Computed values

[SevenNet-l3i5 (machine-learned potential)] ordered Hg₀.₅Cd₀.₅S₀.₇₅Te₀.₂₅ (space group Cm): lowest optical phonon at the zone centre (negative if imaginary) = 22.85 cm⁻¹
[DFT-HSE06] ordered Ga₀.₂₅Sc₀.₇₅N (space group C2/m): computed band gap = 1.64 eV
[SevenNet-l3i5 (machine-learned potential)] SnInPd (space group P4mm), pressure: 4 GPa: volume = 20.8 Å³/atom
[PET-OMat-S (machine-learned potential)] AlWTiHf2N5 (space group Imm2), -2% uniaxial strain along [010]: volume = 10.3 Å³/atom
[SevenNet-0 (machine-learned potential)] W5Al2C3 (space group R-3m), at 15 GPa: volume = 12.0 Å³/atom
[MS0] Mo₂Ti₂WC₅ (space group R3m) (remark: doubtful: it includes the strain energy of another functional's geometry): formation energy = -0.19 eV/atom
[MACE-MPA-0 (machine-learned potential)] NiTaF6 (space group Fm-3m): bulk modulus = 66 GPa
[N12] GeSe (space group F-43m), at 2 GPa: density of states within about 0.2 eV of the Fermi level = 0.232 states/eV per atom, mean Fermi velocity = 4.035 10⁵ m/s
[mTASK] AlIrZrSr (space group F-43m): mean electron effective mass = 0.27 m_e
[MACE-MPA-0 (machine-learned potential)] Mg6SnO8 (space group Fm-3m), -1.5% biaxial strain in the (001) plane: energy relative to the unstrained cell = 3.398 meV/atom, mean in-plane stress, positive in tension = -3.446 GPa
[SOGGA] Pd₃NbGe₂ (space group P6₃/mmc): formation energy = -0.44 eV/atom
[MACE-MPA-0 (machine-learned potential)] Mg₂SnCd₂Se₅ (space group I4mm): lowest optical phonon at the zone centre (negative if imaginary) = 31.59 cm⁻¹
[r2SCAN+SOC] Ti₃SbO₂ (space group P-3m1), pressure: 6 GPa: density of states within about 0.2 eV of the Fermi level = 0.769 states/eV per atom
[DFT-PBEsol] SrNiGe2 (space group Cmcm), -1.2% biaxial strain in the (010) plane: volume = 19.0 Å³/atom
[DFT-r2SCAN] UNa₂F₈ (space group I4/mmm), +2.4% (001) biaxial strain: volume = 14.9 Å³/atom
[DFT-PBEsol] MoTa₂O₈ (space group Cmm2), +2.4% (100) biaxial strain: hole mass (harmonic mean over directions) = 2.577 m_e, energy relative to the unstrained cell = 17.69 meV/atom, mean in-plane stress, positive in tension = 8.072 GPa